bulk diffusion of C in Cu was studied in r²SCAN (remark: this method missed its lab check), where its Em of interstitial C equals 1.16 eV.